First-principles data

1. Ba5In (No. 123), biaxial ε∥ = +2.4%, (100) plane: MACE-MPA-0 (machine-learned potential) atomic volume 56.6 Å³/atom
2. HfSn2Se6 (No. 148): BEEF-vdW formation energy from the elements -0.60 eV/atom
3. Ti5C2N3 (P-6m2): HISS computed bandgap energy 0.00 eV
4. AuNO3 (No. 167): PBEsol lowest ω_opt(Γ) (< 0 if imaginary) -71.44 cm^-1
5. AuBiW2O8 (P-1): HSE06 computed Eg (direct) 3.116 eV, hole eff. mass (directional harmonic avg.) 2.634 m_e, G_VRH 43.05 GPa, Hill-averaged Young's modulus 112.8 GPa, VRH Poisson's ratio 0.310, aggregate compressional wave velocity VP 4.197 km/s
6. Pb3Zn2SeTe4 (No. 160), at the lattice parameters of Hg3Zn2SeTe4: HSE06 computed Eg (direct) 0.774 eV
7. HfZrIn (No. 194): PBEsol average DOS within approximately ±0.4 eV of the Fermi level 0.983 states/eV per atom, G_VRH 52.18 GPa, Hill-averaged Young's modulus 135.5 GPa, single-crystal elastic constant C11 188.9 GPa, single-crystal elastic constant C12 100.5 GPa, single-crystal elastic constant C13 56.67 GPa
8. Hf3SnO8 (P-43m): r²SCAN theoretical density 9.795 g cm⁻³, average nearest-neighbor distance 2.058 Å, length of lattice vector a 5.099 Å, avg. NN distance at the Sn site (4 neighbors) 1.971 Å